DFT results

At the r2SCAN with spin–orbit coupling level, CdF6KRh [Imma, No. 74] shows an Eg (r2SCAN+SOC) of 1.57 eV.

According to r2SCAN, SrNiRuP2 [I-4m2] has a strontium 4d density of states at the Fermi energy per eV per strontium atom of 0.42, a nickel 3d density of states at the Fermi energy per eV per nickel atom of 0.55, a ruthenium 4d density of states at the Fermi energy per eV per ruthenium atom of 0.81 and a phosphorus 3p density of states at the Fermi energy per eV per phosphorus atom of 0.36.

According to r2SCAN, SrZn(OH)4·H2O [P-1, No. 2] has a number of 3d electrons per zinc atom in filled states of 9.9, an occupied Zn 3d band center relative to the valence band maximum of -3.49 eV, a number of 2p electrons per oxygen atom in filled states of 5.2, an occupied O 2p band center relative to the valence band maximum of -2.46 eV, a number of 1s electrons per hydrogen atom in filled states of 0.3 and an occupied H 1s band center relative to the valence band maximum of -5.64 eV.

At the r2SCAN shifted to the HSE06 gap level, Mo2Na2O10U [P2_12_12_1, No. 19] shows a refractive index at 589 nm for light polarized along a of 1.90, a real part of the refractive index for E ∥ b at 589 nm of 1.88 and an index of refraction for c-polarized light (589 nm) of 1.90.